Calculated properties

compound  method  nitrogen-hydrogen distance in the activated complex (bond being broken) [Å]  TS imaginary mode frequency with a frozen slab (absolute value) [1/cm]  Bader charge on the adsorbate in the transition state (net) [e]  zero-point energy contribution to the forward activation barrier [eV]
the reaction NHNH* → NHN* + H* on Ir(211)  rev-vdW-DF2  1.37  1261  -0.33  -0.21
N2H4* → NH2NH* + H* on Ru(10-15)  rev-vdW-DF2  1.53  1205  -0.18  -0.24